Computed values

B substituting for Si at the coincidence interface of C54 TiSi2(001) with Ta-terminated WC-type TaN(0001), one solute atom per 1.38 nm², matched at 7:19 surface cells, rotated by 4.2°, TaN strained by -1.2% and -1.8%, with a the shortest axis and c the longest by r2SCAN (remark: not checked against measurements; an idealized interface, with no sites tried inside the TaN; the host has moments that may be an artifact; the conductor would break within itself first) -> free-surface segregation energy from a substitutional site in bulk TiSi2 (negative if bound) (solute on the TaN fracture surface) -0.98 eV
Ti substituting for Si at the coincidence interface of C54 TiSi2(001) with bcc Ta(110), one antisite atom per 1.18 nm², matched at 6:15 surface cells, rotated by 10.7°, Ta strained by 1.6% and 0.2%, with a the shortest axis and c the longest by r2SCAN (remark: not checked against measurements; an idealized interface, with no sites tried inside the Ta; the conductor would break within itself first) -> free-surface segregation energy from a substitutional site in bulk TiSi2 (negative if bound) (antisite atom on the Ta fracture surface) 0.80 eV